DFT results

We ran r²SCAN on tin dioxide (SnO2) (P42/mnm) (rutile type, tensile loading in the [001] direction, transverse and shear stresses relaxed) (remark: past the first instability in r2SCAN) and found that its minimum Sn–O distance at maximum stress among atoms that are neighbors in the unstrained crystal is 1.93 angstrom and its d_max(Sn–O) at peak stress over pairs that are neighbors at zero strain is 2.36 angstrom.